Relaxed structures from a DFT study of Mn substituting for Al at the coincidence interface of Al-terminated θ-CuAl2(001) with N-terminated WC-type TaN(0001)

They can include metastable forms and reference structures, such as a clean host or a free molecule. Learned potentials proposed many of the starting structures, and made any amorphous part.

A periodic cell (Al69Cu35MnN60Ta45, net moment 3.3 μB), relaxed in r2SCAN with the first 48 atoms held:
210
Lattice="6.0007 6.0007 0 -12.0015 6.0007 0 1.5852 -1.3009 23.6396" pbc="T T T"
Al -7.888 7.92 0.048
Al -6.101 5.564 0.121
Cu -2.649 1.955 0.207
Cu -4.348 3.861 0.344
Cu -5.014 10.534 0.313
Cu 1.982 3.506 0.373
Ta 2.414 3.296 19.545
Ta -8.792 6.501 19.523
Ta 0.441 1.294 19.583
Ta -2.379 2.1 19.61
Ta -5.167 2.895 19.628
Ta -8.007 3.704 19.608
Ta -0.363 4.107 19.622
Ta 4.445 5.267 19.611
Ta -6.003 5.741 19.588
Ta 1.62 6.073 19.624
Ta -3.972 7.672 19.572
Ta -6.811 8.509 19.629
Ta -4.737 10.483 19.587
Ta -3.17 4.881 19.679
Ta -1.151 6.881 19.659
N 3.539 2.09 20.931
N -4.884 4.519 20.934
N -5.588 7.357 20.91
N 1.65 0.088 20.95
N -1.157 0.886 21.026
N -3.944 1.644 20.988
N 0.851 2.896 20.973
N -1.916 3.66 20.967
N 5.71 4.121 21.015
N 2.834 4.846 21.013
N -7.643 5.353 20.952
N 0.045 5.705 20.963
N -2.757 6.54 20.968
N -3.585 9.213 20.992
N -0.752 8.518 21.182
Al 0.135 -0.305 21.998
Al -0.708 2.571 22.012
Al -6.489 4.3 21.966
Al 3.184 6.413 22.008
Al -2.411 8.03 22.04
Al -5.239 8.851 21.987
Al 2.431 3.262 22.124
Cu -4.394 6.072 22.137
Al -8.789 6.513 22.086
Al 0.871 7.958 22.419
Cu -2.256 4.601 22.759
Al 0.235 5.35 22.809
Cu -0.268 2.599 0.234
Cu 0.589 7.697 0.606
Cu 4.339 4.394 0.7
Cu -1.965 4.688 0.665
Cu -8.521 5.166 0.701
Cu -5.382 7.984 0.736
Al -10.366 6.827 1.021
Al 2.299 5.921 1.408
Al -3.912 6.034 1.714
Al -3.269 8.938 1.675
Al -1.063 0.709 1.786
Al -1.288 6.946 2.047
Al 0.16 4.267 2.135
Al -5.962 3.796 2.225
Al -3.091 2.752 2.321
Al -7.169 6.744 2.304
Al -8.894 8.75 2.42
Al -5.971 9.886 2.425
Cu 0.816 1.923 3.046
Cu -8.107 4.632 3.12
Cu -2.117 4.857 3.128
Cu 0.85 7.603 3.147
Cu 3.918 4.868 3.206
Cu -5.084 7.707 3.181
Al -9.229 6.735 4.288
Al -1.161 2.753 4.359
Al -4.249 3.824 4.437
Al 5.931 5.776 4.431
Al -3.098 6.819 4.4
Al 2.897 6.778 4.407
Al -4.143 9.801 4.399
Al -6.088 5.678 4.49
Al -0.098 5.718 4.544
Al -1.188 8.682 4.471
Al 1.8 3.861 4.573
Al -7.254 8.686 4.571
Cu -8.184 4.802 5.523
Cu -2.161 4.785 5.53
Cu 0.837 1.771 5.601
Cu -5.141 7.783 5.559
Cu 3.898 4.787 5.691
Cu 0.844 7.732 5.662
Al -3.106 2.792 6.578
Al -1.201 0.857 6.725
Al -4.212 5.705 6.694
Al -10.209 5.797 6.731
Al -0.134 3.714 6.805
Al -6.205 3.813 6.768
Al -7.202 6.847 6.778
Al -1.263 6.794 6.809
Al -3.171 8.816 6.781
Al -6.13 9.801 6.838
Al 2.824 2.757 6.893
Al 1.909 5.619 6.851
Cu -2.11 4.699 8.003
Cu -8.243 4.793 7.973
Cu -5.101 7.796 7.987
Al 0.941 7.726 8.208
Cu -4.355 4.002 8.673
Al 0.506 1.488 8.842
Al 4.231 5.114 8.817
Al -2.305 2.175 8.982
Al -8.868 6.846 9.043
Mn -5.032 10.793 9.004
Al -6.138 5.749 9.073
Al -3.34 6.507 9.091
Cu -7.002 8.685 9.179
Cu -0.775 9.184 9.202
Cu 2.378 3.277 9.295
Cu -0.201 3.909 9.312
Cu 1.856 5.838 9.328
Cu -0.886 6.538 9.315
Cu -3.301 8.986 9.3
Al -9.217 4.875 11.143
Al -5.167 8.947 11.124
Al 4.007 3.678 11.239
Al 6.024 5.699 11.213
Al -7.184 6.918 11.238
Al 0.513 7.238 11.241
Al -2.243 7.988 11.207
Al 2.016 1.712 11.283
Al -0.829 2.559 11.291
Al -6.314 4.102 11.332
Al 1.24 4.473 11.27
Al -1.525 5.207 11.26
Al 3.163 6.552 11.277
Al -4.39 6.03 11.358
N -1.172 0.89 12.28
N -7.607 5.283 12.286
N -10.378 6.1 12.332
N -2.746 6.475 12.348
N -5.562 7.329 12.276
N -8.367 8.085 12.344
N -0.745 8.465 12.341
N -3.566 9.287 12.337
N -6.383 10.097 12.321
N 0.837 2.875 12.363
N -1.915 3.711 12.399
N -4.828 4.54 12.409
N 2.851 4.872 12.354
N 0.05 5.671 12.386
N 2.008 7.632 12.393
Ta 0.421 1.289 13.803
Ta -2.391 2.108 13.769
Ta -5.154 2.89 13.777
Ta 2.436 3.285 13.815
Ta -0.363 4.088 13.831
Ta -3.171 4.874 13.781
Ta 4.429 5.296 13.798
Ta -5.986 5.703 13.802
Ta 1.634 6.081 13.826
Ta -8.778 6.485 13.791
Ta -1.163 6.884 13.822
Ta -3.967 7.699 13.788
Ta -6.766 8.498 13.789
Ta -1.977 9.687 13.789
Ta -4.773 10.492 13.781
N 1.622 0.089 15.225
N -1.182 0.897 15.234
N -3.975 1.696 15.241
N 3.632 2.091 15.228
N 0.826 2.886 15.246
N -1.98 3.695 15.243
N 5.628 4.095 15.229
N -4.777 4.496 15.234
N 2.836 4.893 15.246
N -7.581 5.287 15.23
N -2.774 6.488 15.244
N -5.571 7.302 15.231
N -0.769 8.495 15.242
N -3.573 9.293 15.227
N 0.023 5.698 15.267
Ta 0.422 1.289 16.688
Ta -2.374 2.093 16.701
Ta -5.173 2.893 16.708
Ta 2.429 3.292 16.687
Ta -7.967 3.684 16.694
Ta -0.376 4.093 16.715
Ta -3.174 4.89 16.716
Ta 4.432 5.293 16.698
Ta -5.971 5.691 16.693
Ta 1.629 6.095 16.714
Ta -8.773 6.487 16.672
Ta -1.17 6.892 16.721
Ta -3.968 7.684 16.691
Ta -6.77 8.493 16.691
Ta -4.771 10.487 16.686
N 1.615 0.093 18.101
N -1.177 0.891 18.123
N -3.978 1.7 18.145
N 3.624 2.1 18.098
N 0.82 2.89 18.112
N 5.629 4.094 18.127
N -4.777 4.497 18.15
N 2.836 4.899 18.125
N -7.579 5.293 18.11
N 0.025 5.701 18.15
N -5.589 7.307 18.111
N -0.772 8.499 18.147
N -3.57 9.29 18.115
N -1.983 3.697 18.151
N -2.765 6.478 18.151

A periodic cell (Al69Cu35MnN60Ta45, net moment 3.5 μB), relaxed in r2SCAN with the first 48 atoms held:
210
Lattice="6.0007 6.0007 0 -12.0015 6.0007 0 1.5852 -1.3009 23.6396" pbc="T T T"
Al -7.888 7.92 0.048
Al -6.101 5.564 0.121
Cu -2.649 1.955 0.207
Cu -4.348 3.861 0.344
Cu -5.014 10.534 0.313
Cu 1.982 3.506 0.373
Ta 2.414 3.296 19.545
Ta -8.792 6.501 19.523
Ta 0.441 1.294 19.583
Ta -2.379 2.1 19.61
Ta -5.167 2.895 19.628
Ta -8.007 3.704 19.608
Ta -0.363 4.107 19.622
Ta 4.445 5.267 19.611
Ta -6.003 5.741 19.588
Ta 1.62 6.073 19.624
Ta -3.972 7.672 19.572
Ta -6.811 8.509 19.629
Ta -4.737 10.483 19.587
Ta -3.17 4.881 19.679
Ta -1.151 6.881 19.659
N 3.539 2.09 20.931
N -4.884 4.519 20.934
N -5.588 7.357 20.91
N 1.65 0.088 20.95
N -1.157 0.886 21.026
N -3.944 1.644 20.988
N 0.851 2.896 20.973
N -1.916 3.66 20.967
N 5.71 4.121 21.015
N 2.834 4.846 21.013
N -7.643 5.353 20.952
N 0.045 5.705 20.963
N -2.757 6.54 20.968
N -3.585 9.213 20.992
N -0.752 8.518 21.182
Al 0.135 -0.305 21.998
Al -0.708 2.571 22.012
Al -6.489 4.3 21.966
Al 3.184 6.413 22.008
Al -2.411 8.03 22.04
Al -5.239 8.851 21.987
Al 2.431 3.262 22.124
Cu -4.394 6.072 22.137
Al -8.789 6.513 22.086
Al 0.871 7.958 22.419
Cu -2.256 4.601 22.759
Al 0.235 5.35 22.809
Cu -0.265 2.594 0.245
Cu 0.583 7.692 0.607
Cu 4.337 4.383 0.702
Cu -1.967 4.681 0.666
Cu -8.524 5.143 0.693
Cu -5.406 7.979 0.746
Al -10.361 6.822 1.011
Al 2.297 5.913 1.391
Al -3.914 6.04 1.702
Al -3.284 8.915 1.654
Al -1.071 0.687 1.768
Al -1.304 6.928 2.041
Al 0.151 4.272 2.135
Al -5.973 3.768 2.217
Al -3.125 2.718 2.327
Al -7.196 6.721 2.301
Al -8.912 8.734 2.416
Al -5.983 9.873 2.433
Cu 0.787 1.914 3.022
Cu -8.125 4.594 3.11
Cu -2.146 4.834 3.124
Cu 3.904 4.847 3.213
Cu 0.828 7.56 3.153
Cu -5.109 7.683 3.185
Al -9.27 6.687 4.233
Al -1.193 2.724 4.346
Al -4.283 3.793 4.447
Al 5.906 5.758 4.443
Al 2.875 6.748 4.43
Al -3.126 6.792 4.404
Al -4.166 9.776 4.406
Al -6.126 5.651 4.493
Al -1.205 8.643 4.461
Al 1.785 3.829 4.581
Al -0.117 5.678 4.556
Al -7.309 8.643 4.575
Cu -8.211 4.762 5.522
Cu -2.194 4.753 5.524
Cu 0.798 1.757 5.572
Cu -5.183 7.766 5.561
Cu 3.87 4.761 5.704
Cu 0.82 7.7 5.666
Al -3.12 2.748 6.58
Al -1.203 0.839 6.749
Al -4.253 5.676 6.678
Al -10.149 5.875 6.724
Al -3.158 8.735 6.746
Al -0.184 3.683 6.793
Al -6.241 3.773 6.76
Al -1.271 6.734 6.814
Al -7.261 6.808 6.761
Al -6.139 9.818 6.791
Al 2.786 2.698 6.906
Al 1.879 5.566 6.881
Cu -8.29 4.722 7.984
Cu -2.154 4.66 8.002
Cu -5.133 7.769 7.967
Al 0.921 7.702 8.202
Cu -4.424 4 8.642
Al 0.599 1.541 8.841
Al 4.244 5.206 8.883
Al -2.285 2.181 8.995
Mn -8.769 6.946 8.987
Al -4.879 10.687 8.96
Al -6.223 5.724 9.07
Al -3.392 6.439 9.091
Cu -6.935 8.809 9.196
Cu -0.778 9.15 9.226
Cu 2.398 3.369 9.279
Cu -0.212 3.952 9.303
Cu 1.821 5.846 9.346
Cu -0.929 6.536 9.318
Cu -3.283 8.888 9.284
Al -9.149 4.905 11.139
Al 2.049 1.695 11.236
Al 4.016 3.701 11.243
Al 5.996 5.741 11.205
Al -7.205 6.934 11.217
Al 0.521 7.238 11.235
Al -2.232 7.982 11.214
Al -5.15 8.92 11.175
Al -0.817 2.559 11.284
Al -6.301 4.097 11.342
Al 1.245 4.48 11.279
Al -1.529 5.211 11.269
Al 3.172 6.565 11.275
Al -4.39 6.027 11.369
N -1.172 0.906 12.303
N 0.85 2.874 12.346
N -7.587 5.287 12.301
N -10.374 6.093 12.303
N -5.566 7.323 12.277
N -8.361 8.101 12.349
N -0.74 8.466 12.348
N -3.558 9.3 12.324
N -6.362 10.112 12.303
N -1.908 3.713 12.401
N -4.821 4.54 12.416
N 2.857 4.883 12.358
N 0.052 5.678 12.387
N -2.745 6.479 12.353
N 2.012 7.637 12.398
Ta 0.429 1.295 13.796
Ta -2.386 2.114 13.773
Ta -5.149 2.891 13.782
Ta 2.442 3.289 13.811
Ta -7.974 3.69 13.791
Ta -0.356 4.091 13.829
Ta -3.166 4.877 13.785
Ta 4.436 5.303 13.799
Ta -5.982 5.706 13.806
Ta 1.639 6.085 13.828
Ta -8.773 6.491 13.785
Ta -1.159 6.887 13.825
Ta -3.962 7.703 13.79
Ta -6.761 8.504 13.787
Ta -4.766 10.499 13.777
N 1.627 0.093 15.221
N -1.176 0.901 15.234
N -3.972 1.699 15.243
N 3.636 2.096 15.225
N 0.831 2.89 15.242
N -1.974 3.698 15.245
N 5.634 4.099 15.227
N -4.773 4.499 15.237
N 2.84 4.896 15.245
N -7.578 5.291 15.23
N -2.771 6.491 15.245
N -5.568 7.306 15.231
N -0.766 8.497 15.245
N -3.57 9.297 15.226
N 0.027 5.7 15.268
Ta 0.426 1.291 16.686
Ta -2.371 2.095 16.703
Ta -5.171 2.895 16.71
Ta 2.432 3.295 16.686
Ta -7.965 3.687 16.695
Ta -0.373 4.095 16.714
Ta -3.171 4.892 16.717
Ta 4.435 5.296 16.698
Ta -5.969 5.694 16.694
Ta 1.632 6.097 16.715
Ta -8.77 6.49 16.671
Ta -1.168 6.894 16.722
Ta -3.966 7.687 16.692
Ta -6.767 8.496 16.691
Ta -4.768 10.49 16.684
N 1.617 0.094 18.1
N -1.174 0.892 18.123
N -3.976 1.701 18.145
N 3.626 2.101 18.097
N 0.822 2.891 18.112
N 5.63 4.095 18.127
N 2.838 4.899 18.125
N -7.578 5.294 18.11
N 0.026 5.701 18.15
N -5.588 7.309 18.111
N -0.771 8.5 18.148
N -3.569 9.291 18.115
N -1.981 3.698 18.151
N -4.776 4.498 18.151
N -2.764 6.479 18.151

A periodic cell (Al69Cu35MnN60Ta45, net moment 3.6 μB), relaxed in r2SCAN with the first 48 atoms held:
210
Lattice="6.0007 6.0007 0 -12.0015 6.0007 0 1.5852 -1.3009 23.6396" pbc="T T T"
Al -7.888 7.92 0.048
Al -6.101 5.564 0.121
Cu -2.649 1.955 0.207
Cu -4.348 3.861 0.344
Cu -5.014 10.534 0.313
Cu 1.982 3.506 0.373
Ta 2.414 3.296 19.545
Ta -8.792 6.501 19.523
Ta 0.441 1.294 19.583
Ta -2.379 2.1 19.61
Ta -5.167 2.895 19.628
Ta -8.007 3.704 19.608
Ta -0.363 4.107 19.622
Ta 4.445 5.267 19.611
Ta -6.003 5.741 19.588
Ta 1.62 6.073 19.624
Ta -3.972 7.672 19.572
Ta -6.811 8.509 19.629
Ta -4.737 10.483 19.587
Ta -3.17 4.881 19.679
Ta -1.151 6.881 19.659
N 3.539 2.09 20.931
N -4.884 4.519 20.934
N -5.588 7.357 20.91
N 1.65 0.088 20.95
N -1.157 0.886 21.026
N -3.944 1.644 20.988
N 0.851 2.896 20.973
N -1.916 3.66 20.967
N 5.71 4.121 21.015
N 2.834 4.846 21.013
N -7.643 5.353 20.952
N 0.045 5.705 20.963
N -2.757 6.54 20.968
N -3.585 9.213 20.992
N -0.752 8.518 21.182
Al 0.135 -0.305 21.998
Al -0.708 2.571 22.012
Al -6.489 4.3 21.966
Al 3.184 6.413 22.008
Al -2.411 8.03 22.04
Al -5.239 8.851 21.987
Al 2.431 3.262 22.124
Cu -4.394 6.072 22.137
Al -8.789 6.513 22.086
Al 0.871 7.958 22.419
Cu -2.256 4.601 22.759
Al 0.235 5.35 22.809
Cu -0.267 2.593 0.235
Cu 0.579 7.7 0.603
Cu 4.336 4.393 0.699
Cu -1.961 4.678 0.669
Cu -8.521 5.168 0.709
Cu -5.386 7.98 0.737
Al -10.374 6.829 1.02
Al 2.285 5.914 1.384
Al -3.908 6.033 1.707
Al -3.271 8.935 1.662
Al -1.078 0.711 1.794
Al -1.29 6.933 2.045
Al -5.966 3.792 2.226
Al 0.16 4.24 2.152
Al -3.094 2.742 2.327
Al -7.172 6.737 2.304
Al -8.914 8.737 2.419
Al -5.977 9.881 2.423
Cu 0.805 1.9 3.06
Cu -8.111 4.622 3.13
Cu -2.118 4.848 3.13
Cu 0.845 7.589 3.142
Cu 3.902 4.857 3.193
Cu -5.082 7.698 3.18
Al -9.251 6.722 4.277
Al -1.165 2.734 4.372
Al -4.257 3.815 4.442
Al 5.911 5.775 4.424
Al -3.092 6.81 4.399
Al 2.891 6.765 4.413
Al -4.154 9.794 4.401
Al -6.097 5.672 4.499
Al -0.094 5.701 4.55
Al -7.269 8.649 4.546
Al -1.188 8.67 4.474
Al 1.777 3.831 4.581
Cu -8.197 4.797 5.533
Cu -2.158 4.768 5.527
Cu 0.821 1.746 5.646
Cu -5.138 7.778 5.559
Cu 3.875 4.766 5.664
Cu 0.841 7.72 5.656
Al -3.109 2.782 6.571
Al -1.221 0.825 6.73
Al -4.208 5.707 6.689
Al -10.206 5.801 6.72
Al -0.144 3.667 6.838
Al -6.19 3.812 6.761
Al -1.246 6.775 6.804
Al -7.191 6.852 6.788
Al -3.142 8.792 6.764
Al -6.194 9.772 6.782
Al 2.805 2.747 6.894
Al 1.907 5.596 6.87
Cu -2.105 4.709 7.992
Cu -8.228 4.8 7.971
Cu -5.09 7.819 7.992
Al 0.96 7.732 8.199
Cu -4.341 4.012 8.669
Mn 0.41 1.359 8.879
Al 4.224 5.201 8.888
Al -2.26 2.206 8.975
Al -8.897 6.885 9.022
Al -4.964 10.616 8.959
Al -6.13 5.751 9.08
Al -3.338 6.497 9.097
Cu -6.74 3.188 9.201
Cu -7.025 8.722 9.152
Cu 2.371 3.316 9.282
Cu -0.191 3.965 9.32
Cu 1.81 5.847 9.34
Cu -0.879 6.55 9.319
Cu -3.234 8.967 9.3
Al 1.978 1.712 11.243
Al 4.003 3.69 11.232
Al -9.175 4.881 11.175
Al 5.984 5.758 11.195
Al -7.193 6.92 11.222
Al 0.521 7.244 11.245
Al -2.228 7.977 11.214
Al -5.161 8.907 11.167
Al -0.801 2.546 11.278
Al -6.304 4.102 11.335
Al 1.242 4.479 11.28
Al -1.518 5.205 11.264
Al 3.169 6.549 11.275
Al -4.389 6.024 11.361
N -1.184 0.901 12.312
N -7.595 5.285 12.298
N -10.379 6.087 12.307
N -5.565 7.321 12.284
N -8.376 8.085 12.327
N -0.743 8.468 12.346
N -3.567 9.289 12.334
N -6.369 10.106 12.286
N 0.84 2.882 12.37
N -1.906 3.707 12.395
N -4.825 4.54 12.414
N 2.85 4.876 12.36
N 0.05 5.678 12.393
N -2.746 6.475 12.351
N 2.012 7.633 12.397
Ta 0.421 1.29 13.801
Ta -2.39 2.111 13.771
Ta -5.152 2.891 13.781
Ta 2.437 3.285 13.812
Ta -0.361 4.089 13.832
Ta -3.168 4.874 13.782
Ta 4.43 5.297 13.798
Ta -5.985 5.704 13.806
Ta 1.635 6.083 13.829
Ta -8.779 6.488 13.784
Ta -1.162 6.885 13.826
Ta -3.966 7.699 13.792
Ta -6.768 8.5 13.781
Ta -1.977 9.688 13.793
Ta -4.774 10.495 13.777
N 1.623 0.089 15.222
N -1.181 0.898 15.235
N -3.974 1.698 15.243
N 3.632 2.092 15.223
N 0.828 2.887 15.245
N -1.978 3.696 15.244
N 5.629 4.095 15.225
N -4.776 4.497 15.235
N 2.837 4.893 15.246
N -7.581 5.289 15.23
N -2.774 6.489 15.245
N -5.572 7.304 15.23
N -0.769 8.496 15.244
N -3.574 9.294 15.227
N 0.024 5.699 15.269
Ta 0.423 1.289 16.688
Ta -2.374 2.094 16.702
Ta -5.172 2.894 16.709
Ta 2.43 3.293 16.687
Ta -7.967 3.685 16.696
Ta -0.375 4.093 16.715
Ta -3.173 4.891 16.716
Ta 4.433 5.294 16.698
Ta -5.971 5.692 16.694
Ta 1.63 6.096 16.715
Ta -8.773 6.488 16.67
Ta -1.17 6.893 16.723
Ta -3.968 7.686 16.692
Ta -6.77 8.494 16.689
Ta -4.771 10.488 16.684
N 1.616 0.093 18.1
N -1.176 0.891 18.123
N -3.977 1.7 18.145
N 3.625 2.1 18.097
N 0.821 2.89 18.112
N 5.629 4.094 18.126
N 2.836 4.899 18.125
N -7.58 5.294 18.11
N -5.589 7.308 18.111
N -0.772 8.5 18.148
N -3.571 9.29 18.115
N -1.982 3.697 18.152
N -4.777 4.498 18.15
N 0.025 5.701 18.15
N -2.765 6.478 18.151

A periodic cell (Al69Cu35MnN60Ta45, net moment 3.4 μB), relaxed in r2SCAN with the first 48 atoms held:
210
Lattice="6.0007 6.0007 0 -12.0015 6.0007 0 1.5852 -1.3009 23.6396" pbc="T T T"
Al -7.888 7.92 0.048
Al -6.101 5.564 0.121
Cu -2.649 1.955 0.207
Cu -4.348 3.861 0.344
Cu -5.014 10.534 0.313
Cu 1.982 3.506 0.373
Ta 2.414 3.296 19.545
Ta -8.792 6.501 19.523
Ta 0.441 1.294 19.583
Ta -2.379 2.1 19.61
Ta -5.167 2.895 19.628
Ta -8.007 3.704 19.608
Ta -0.363 4.107 19.622
Ta 4.445 5.267 19.611
Ta -6.003 5.741 19.588
Ta 1.62 6.073 19.624
Ta -3.972 7.672 19.572
Ta -6.811 8.509 19.629
Ta -4.737 10.483 19.587
Ta -3.17 4.881 19.679
Ta -1.151 6.881 19.659
N 3.539 2.09 20.931
N -4.884 4.519 20.934
N -5.588 7.357 20.91
N 1.65 0.088 20.95
N -1.157 0.886 21.026
N -3.944 1.644 20.988
N 0.851 2.896 20.973
N -1.916 3.66 20.967
N 5.71 4.121 21.015
N 2.834 4.846 21.013
N -7.643 5.353 20.952
N 0.045 5.705 20.963
N -2.757 6.54 20.968
N -3.585 9.213 20.992
N -0.752 8.518 21.182
Al 0.135 -0.305 21.998
Al -0.708 2.571 22.012
Al -6.489 4.3 21.966
Al 3.184 6.413 22.008
Al -2.411 8.03 22.04
Al -5.239 8.851 21.987
Al 2.431 3.262 22.124
Cu -4.394 6.072 22.137
Al -8.789 6.513 22.086
Al 0.871 7.958 22.419
Cu -2.256 4.601 22.759
Al 0.235 5.35 22.809
Cu -0.268 2.602 0.236
Cu 0.581 7.701 0.608
Cu 4.337 4.396 0.692
Cu -1.97 4.691 0.663
Cu -8.519 5.168 0.705
Cu -5.384 7.983 0.736
Al -10.367 6.83 1.01
Al 2.292 5.925 1.397
Al -3.914 6.043 1.711
Al -3.272 8.942 1.663
Al -1.071 0.713 1.775
Al 0.144 4.276 2.131
Al -1.296 6.952 2.051
Al -5.944 3.807 2.242
Al -3.095 2.753 2.323
Al -7.16 6.738 2.303
Al -8.891 8.747 2.409
Al -5.98 9.879 2.419
Cu 0.808 1.937 3.02
Cu -8.102 4.625 3.124
Cu -2.126 4.861 3.126
Cu 0.848 7.599 3.146
Cu 3.908 4.872 3.186
Cu -5.084 7.71 3.188
Al -9.237 6.719 4.244
Al -1.176 2.751 4.354
Al 5.915 5.799 4.398
Al -3.093 6.821 4.402
Al 2.903 6.794 4.413
Al -4.149 9.805 4.4
Al -4.235 3.802 4.471
Al 1.784 3.875 4.548
Al -6.082 5.671 4.499
Al -0.107 5.723 4.547
Al -7.27 8.663 4.549
Al -1.18 8.676 4.476
Cu -8.191 4.798 5.531
Cu -2.164 4.786 5.532
Cu 0.848 1.779 5.566
Cu -5.138 7.796 5.567
Cu 3.875 4.784 5.656
Cu 0.85 7.735 5.669
Al -3.076 2.787 6.642
Al -1.187 0.848 6.704
Al -4.209 5.714 6.693
Al -10.209 5.836 6.702
Al -0.179 3.675 6.808
Al -6.198 3.816 6.769
Al 1.896 5.636 6.85
Al -1.214 6.766 6.829
Al -7.209 6.861 6.772
Al -3.126 8.778 6.769
Al -6.185 9.808 6.783
Al 2.808 2.783 6.881
Cu -2.107 4.704 8.023
Cu -8.268 4.816 7.969
Cu -5.107 7.83 7.993
Al 1 7.766 8.252
Cu -4.349 4.04 8.675
Al 0.457 1.517 8.905
Mn -2.212 1.977 8.94
Al 4.184 5.202 8.86
Al -8.854 6.91 9.026
Al -4.961 10.637 8.96
Al -6.138 5.748 9.07
Al -3.344 6.504 9.094
Cu -6.768 3.21 9.193
Cu -7.031 8.761 9.153
Cu 2.376 3.305 9.289
Cu -0.183 3.976 9.306
Cu 1.791 5.832 9.335
Cu -0.881 6.577 9.324
Cu -3.255 8.97 9.306
Al 4.011 3.695 11.24
Al -9.171 4.879 11.174
Al 5.983 5.746 11.207
Al -7.184 6.919 11.229
Al 0.519 7.238 11.249
Al -2.227 7.976 11.211
Al -5.157 8.905 11.169
Al 2.004 1.708 11.279
Al -0.881 2.543 11.253
Al -6.306 4.099 11.334
Al 1.237 4.474 11.284
Al -1.527 5.202 11.251
Al 3.18 6.591 11.254
Al -4.385 6.021 11.36
N -1.172 0.889 12.334
N 2.853 4.881 12.346
N -7.595 5.285 12.298
N -10.378 6.085 12.309
N -5.563 7.319 12.284
N -8.367 8.085 12.332
N -0.743 8.467 12.345
N -3.567 9.29 12.338
N -6.365 10.1 12.296
N 0.827 2.873 12.35
N -1.916 3.713 12.405
N -4.827 4.539 12.413
N 0.046 5.673 12.389
N -2.747 6.475 12.35
N 2.008 7.632 12.402
Ta 0.421 1.29 13.803
Ta -2.39 2.108 13.775
Ta -5.152 2.889 13.781
Ta 2.435 3.286 13.807
Ta -0.363 4.086 13.828
Ta -3.17 4.873 13.784
Ta 4.43 5.296 13.8
Ta -5.984 5.703 13.807
Ta 1.636 6.081 13.827
Ta -8.777 6.486 13.787
Ta -1.162 6.883 13.824
Ta -3.965 7.699 13.793
Ta -6.766 8.499 13.787
Ta -1.976 9.686 13.793
Ta -4.773 10.493 13.781
N 1.623 0.088 15.224
N -1.18 0.896 15.237
N -3.975 1.695 15.244
N 3.632 2.092 15.224
N 0.827 2.887 15.244
N -1.978 3.695 15.246
N 5.63 4.094 15.228
N -4.776 4.496 15.236
N 2.835 4.892 15.245
N -7.581 5.288 15.231
N -2.773 6.488 15.246
N -5.571 7.302 15.232
N -0.769 8.494 15.244
N -3.573 9.293 15.229
N 0.024 5.697 15.267
Ta 0.423 1.289 16.688
Ta -2.374 2.093 16.703
Ta -5.173 2.893 16.71
Ta 2.429 3.292 16.686
Ta -7.966 3.684 16.696
Ta -0.375 4.093 16.714
Ta -3.173 4.89 16.717
Ta 4.432 5.293 16.698
Ta -5.971 5.691 16.695
Ta 1.63 6.095 16.714
Ta -8.773 6.488 16.672
Ta -1.169 6.891 16.722
Ta -3.968 7.685 16.693
Ta -6.77 8.494 16.691
Ta -4.771 10.488 16.686
N 1.615 0.093 18.1
N -1.176 0.891 18.124
N -3.978 1.7 18.145
N 3.624 2.1 18.097
N 0.821 2.89 18.112
N 5.629 4.094 18.127
N 2.836 4.898 18.125
N -7.579 5.293 18.11
N 0.025 5.7 18.15
N -5.589 7.308 18.111
N -0.772 8.499 18.148
N -3.57 9.29 18.115
N -1.982 3.697 18.152
N -4.777 4.497 18.151
N -2.765 6.478 18.152
